Calculated properties

Within r2SCAN+rVV10, Rb2InAlSe4 [Fddd] is found to have a nearest neighbours (Al–Se) of 2.42 Å, a nearest neighbours (In–Se) of 2.57 Å and a nearest neighbours (Rb–Se) of 3.66 Å.
Within DFT-r2SCAN, Cs2Mn2Cl7 [Cmmm] is found to have a mean spins with what they induce (Mn) of 4.45 μB.
CsRbAuBr [R3m] was studied in r2SCAN+rVV10 shifted to the HSE06 gap, where its refractive index at 589 nm (across c) equals 1.97 and its refractive index at 589 nm (along c) equals 1.95.
Sr2WO5 [Cmcm] was studied in DFT-r2SCAN, where its distance to the next valence band equals 0.00 eV.